crystal & space group & system & functional & remark & result \\
\hline
product-side complex on the gas-phase ligand-exchange pathway from In(C$_2$H$_5$)$_2$(CH$_3$) + Zn(C$_2$H$_5$)$_2$ to In(C$_2$H$_5$)$_3$ + Zn(C$_2$H$_5$)(CH$_3$) & - & in the singlet electronic state & ωB97X-D3(BJ) & - & entropy minus the summed entropies of the isolated reactants, all at 1 bar and 298 K -191.1 J/(mol K); Hirshfeld fragment charge (first reactant) -0.06 e \\
C & No. 227 & vacancy-vacancy pair (V$_{\mathrm{C}}$–V$_{\mathrm{C}}$), N↑ − N↓ equivalent to 1 μB at q = -1 and 0 μB at q = -2 & r2SCAN meta-GGA & the spin is unsure; may be a broken-symmetry spin state; such values missed their lab check & Franck–Condon relaxation energy in charge state -1 after a vertical transition from charge state -2 0.07 eV; Huang-Rhys parameter for charge state -1, from the relaxed geometry of charge state -2 0.90; ħω_eff, charge state q = -1, along the -1/-2 configuration coordinate 76 meV; Franck–Condon relaxation energy in charge state -2 after a vertical transition from charge state -1 0.07 eV; Huang-Rhys parameter for charge state -2, from the relaxed geometry of charge state -1 0.91; ħω_eff, charge state q = -2, along the -1/-2 configuration coordinate 76 meV \\
fourth transition state in the aqueous cleavage of the Si-O bond of Si(OSiH3)3-OH (a cluster model of SiO2) by water (helped by ethylenediamine) & - & 3 further explicit waters, etchant at 1 mol/L, associative path; at this point: Si-O breaks and H transfer & ωB97M-V/SMD//B3LYP-D4 & - & Wiberg bond index (WBI) for the Si-O bond to the departing group 0.22; IAO-derived charge of the silicon center 1.87 e; IAO atomic charge on the departing O atom -0.76 e \\
third intermediate in the aqueous cleavage of the Si-N bond of Si(OSiH3)(NH2)2-NHSiH3 (a cluster model of silicon oxynitride) by HF2⁻ with NH4⁺ & - & 3 further explicit waters, etchant at 1 mol/L, its parts already together, associative path; at this point: adduct & B3LYP-D4/C-PCM & - & internuclear distance of the scissile Si–N bond to the leaving group 1.804 Å \\
diamond-cubic Ge & Fd-3m & Cu on Ge's site, at the measured lattice, charge 0, spin 1/2, about Cs symmetry, nucleus: Ge with 4 Ge at 2.45 to 2.48 Å, 3.95 Å from the atom with the most spin, mean of 2 alike & r²SCAN on HSE06 geometries & probably depends on the cell's size; sensitive to the k-mesh & net unpaired spin inside the atomic Voronoi polyhedron 0.015 electrons \\
alpha-quartz SiO$_2$ & - & Zr-Ge pair (Zr$_{\mathrm{Si}}$–Ge$_{\mathrm{Si}}$), charge -1, spin 1/2, about C1 symmetry, nucleus: Ge with 4 O at 1.80 to 1.95 Å, part of the defect and with the most spin & HSE06 hybrid DFT & a lower, rearranged state exists; the isotropic part lacks core polarization & ⁷³Ge Fermi contact hyperfine interaction -786 MHz; anisotropic ⁷³Ge hyperfine coupling constant b (A∥ = a + 2b) -16.8 MHz \\
a single Zn adatom on TiN(111), with a full layer of F in the places of the next N & - & - & transition-state theory on r²SCAN+rVV10 & this method missed its lab check on barriers; a barrier under about 0.01 eV isn't resolved; an idealized termination; the prefactor is assumed, and may be tenfold off; only a scale, as the barrier is under 3 kT & Γ$_{hop}$ per path in the easiest direction at 25 °C 5.7e+12 s⁻¹; Γ$_{hop}$ per path in the easiest direction at 100 °C 7.3e+12 s⁻¹; Γ$_{hop}$ per path in the easiest direction at 250 °C 1e+13 s⁻¹; Γ$_{hop}$ per path in the easiest direction at 400 °C 1.4e+13 s⁻¹ \\
reaction of the F⁻ anion with SiF$_3$–OSiH$_3$ (model compound for SiO$_2$) that cleaves the Si–O linkage in water & - & microsolvated with 1 extra H2O, 1 mol·L⁻¹ etchant, associative (via adduct) & LC-ωPBE-D3(BJ)/SMD//B3LYP-D4 & this method missed its lab check; the change with temperature is unreliable; with so few waters the barrier may be far off & log10 of the reaction rate per bond in 1/s from the Eyring equation at 80 °C with 1 M etchant 1.8 \\
InF$_3$(01$\bar{1}$2) facet & - & reaction In(OH)3* → In vacancy + In(OH)3(g) at a top In atom (originally bonded to 6 F), 1.17 nm² supercell & r²SCAN+rVV10 & not checked against measurements & ΔE$_{des}$ of the etch product 5.60 eV \\
the product complex of the gas-phase protolysis Cu(iPr-amd) + H2O2 → Cu(OOH) + HiPr-amd & - & singlet; HiPr-amd: N,N'-diisopropylacetamidine, iPr-amd: N,N'-diisopropylacetamidinate & ωB97M-V//ωB97X-D3(BJ) & not checked against measurements & enthalpy at 298 K with respect to the infinitely separated reactants -159.2 kJ/mol \\
surface reaction Al(CH3CH(CH2)CH3)2(ads) + RuF5(ads) → Al(CH3CH(CH2)CH3)2F(ads) + RuF4(ads) on Al-terminated RuAl(100) & - & - & r²SCAN+rVV10//rev-vdW-DF2 & the same calculation in rev-vdW-DF2 missed its lab check; a lower minimum lies just before the saddle; only an estimate, as no saddle converged & activation energy relative to the separately adsorbed reactants 0.24 eV \\
δ-ZnCl2(100) & - & reaction Zn(py)* + pyridine(g) → Zn(py)2* (py = pyridine) at a top Zn atom (originally bonded to 4 Cl), 1.82 nm² cell & RPBE//r²SCAN+rVV10 & not checked against measurements & reaction energy for uptake of the ligand 0.33 eV \\
BiSbTe$_3$ & No. 10 & As in an interstitial position (As$_{\mathrm{i}}$), ordered alloy & r²SCAN+rVV10 & - & shortest As–Te separation, defect charge +3 2.77 Å; shortest As–Te separation, defect charge -1 2.58 Å \\
product complex of the gas-phase abstraction Cu(P(CH3)3)(acac) + O → Cu(CH3C(O)CHC(CH2)O)(P(CH3)3) + OH & - & triplet; acac: acetylacetonate & ωB97M-V//ωB97X-D3(BJ) & not checked against measurements & enthalpy at 298 K with respect to the infinitely separated reactants -224.4 kJ/mol \\
bare hexagonal-structure La$_2$O$_3$(0001) slab & - & band of the rock of CH3 bonded to Si (mixed with the antisymmetric Si-C stretch of CH3 bonded to Si; the lower in wavenumber of 2 such; 2 modes per cell) at the reacting site after the step SiMe3(NMe2) → SiMe3* + NMe2*, 1.2 nm² surface cell & r²SCAN+rVV10 & the product may have lower forms & weight of the assigned motion in the band 56 % \\
the third intermediate in the aqueous cleavage of the Si-N bond of SiF3-NHSiH3 (a cluster model of silicon nitride) by OH⁻ & - & 4 further explicit waters, etchant at 1 mol/L, associative path; at this point: adduct & ωB97M-V/SMD//B3LYP-D4 & - & Wiberg bond index (WBI) for the Si-N bond to the departing group 0.35; IAO-derived charge of the silicon center 1.96 e; IAO atomic charge on the departing N atom -0.95 e; Wiberg index of the Si–O bond just formed 0.92 \\
reaction Rh(cod)(Cp)* → Rh(cyclo[CH2CH2CHCHCH2CHCHCH])(Cp)* + H* on Rh(211) precovered with 11.2 H per nm² & - & 1.78 nm² cell, cod: 1,5-cyclooctadiene & rev-vdW-DF2 & the barrier may be too high, as the path starts above the reactants' lowest state & transition-state C–H bond length for the bond being broken 1.52 Å; imaginary frequency of the transition state (magnitude, rigid slab) 605 cm⁻¹; net charge on the adsorbate at the saddle point (Bader partitioning) -0.03 e; ΔE$_{ZPE}$‡ for the forward reaction -0.22 eV \\
hexagonal GaN & - & vacancy-B pair (V$_{\mathrm{N}}$–B$_{\mathrm{Ga}}$), total magnetic moment 1 μB for q = +2 and 0 μB for q = +1, metastable configuration at q = +1 & HISS & one charge is never the lowest (negative U); this method missed its lab check & ε(2+/1+) − E$_v$ 1.16 eV; E$_c$ − ε(2+/1+) 2.90 eV \\
oxidation of the Ge-Ge bond of cluster-model germanium, Ge(GeH$_3$)$_3$-GeH$_3$, by H$_2$O$_2$ with added F⁻ in water & - & 3 extra waters included explicitly, relative to the preassociated etchant at 1 M, single-step oxidation path & ωB97M-V/SMD//B3LYP-D4 & this method missed its lab check & Gibbs free energy of the reactant complex relative to the separated reactants at 25 °C 21.7 kJ/mol; activation Gibbs energy ΔG‡ with respect to separated reactants, 2 Ge–O bonds forming as Ge–Ge and O–O bonds break, with H transfer, 25 °C 160.8 kJ/mol; G$_{rel}$ of the product complex (25 °C, reference: infinitely separated reactants) -308.7 kJ/mol \\
amorphous In-Zn-O with In:Zn = 2:1 & - & O atom (neighbours Zn at 1.94 Å (which has 4 O), Zn at 1.95 Å (4 O), Zn at 1.96 Å (4 O), Zn at 1.97 Å (4 O); 2.59 Å from the defect) at an O vacancy holding one H (charge +1; as H on metal; the missing O was bonded to 2 In and 2 Zn; nearest metals Zn at 2.2 Å, Zn at 2.3 Å, In at 2.3 Å, In at 2.6 Å and In at 3.0 Å) & LAK on r²SCAN geometries & such values missed their lab check; a learned potential made the glass & ¹⁷O C_Q 0.66 MHz; electric field gradient asymmetry parameter 0.69 \\
formation of Cl⁻ and neutral ScCl$_2$(thf) by DEA to ScCl$_3$(thf) in the gas phase & - & thf: tetrahydrofuran & ωB97M-V//ωB97X-D3(BJ) & not checked against measurements & thermodynamic threshold (T = 0 K) 1.63 eV \\
monoclinic ZrO$_2$ & - & H-Y pair (H$_{\mathrm{i}}$–Y$_{\mathrm{Zr}}$), charge -1, spin 1/2, about C1 symmetry, nucleus: Zr with 7 O at 2.08 to 2.26 Å, 3.24 Å from the atom with the most spin & HSE06 hybrid DFT & this charge is never the stable one & net unpaired spin inside the atomic Voronoi polyhedron 0.158 electrons; s-orbital spin population in the atom's PAW sphere 0.012 electrons; local p-channel spin population (PAW-sphere projection) 0.001 electrons; atomic d spin population ρ$_d$ (PAW sphere) 0.109 electrons; f-orbital spin population in the atom's PAW sphere 0.001 electrons \\
AlN (P63mc) with B on 2.78% of the Al sites (1.3×10²¹ cm⁻³) & - & periodic array of neutral dopants, at the undoped r2SCAN lattice, no spin-orbit coupling & TASK on r²SCAN geometries & not checked against measurements & calculated intrinsic band gap of the host material 5.876 eV; calculated HOMO–LUMO gap of the doped supercell over the sampled k-points 5.719 eV \\
amorphous In-Zn oxide (In:Zn = 1:2) & - & Zn atom (neighbours O at 1.88, 1.99 and 2.00 Å; H at 1.68 Å; nearest metal Zn at 2.80 Å; 1.68 Å from the defect) at an O vacancy with two H 4.3 Å away (charge 0; as two H on metals; the missing O was bonded to 4 In; the metals nearest to the vacant site are In at 2.2 Å, In at 2.7 Å, In at 2.7 Å, In at 2.9 Å and Zn at 3.0 Å) & LAK ΔSCF on r²SCAN geometries & not checked against measurements; a learned potential made the glass; includes a lasting rearrangement of the glass & Zn 2p chemical shift in binding energy, referenced to the average of all Zn sites in the defect-free film -0.06 eV \\